DFT results

Within HSE06, NaCoF6 in R-3 is found to have a total magnetic moment per atom of 0.25 μB/atom. full-Heusler TiFe2Ge in Fm-3m (on the lattice of TiFe2Si) was studied in r2SCAN, where its total magnetic moment per atom equals 0.00 μB/atom. Within optB88-vdW, RhNiCu intermetallic in P3m1, trigonal is found to have a total magnetic moment per atom of 0.38 μB/atom. Ti3Ir2CoAl3 in P-62m was studied in PBEsol, where its total magnetic moment per atom equals 0.03 μB/atom. EuAgSF in P4/nmm was studied in r2SCAN, where its total magnetic moment per atom equals 1.74 μB/atom. Within r2SCAN, Ta$_2$Nb$_2$Fe intermetallic in I4/mmm, tetragonal is found to have a total magnetic moment per atom of 0.14 μB/atom. cuprous chromite (CuCrO$_2$) in Cmcm, orthorhombic (+1.5% uniaxial deformation along [100]) was studied in r2SCAN, where its total magnetic moment per atom equals 0.00 μB/atom. Within rMS-RPBEl, BaMnZnF6 in P312 is found to have a total magnetic moment per atom of 0.56 μB/atom.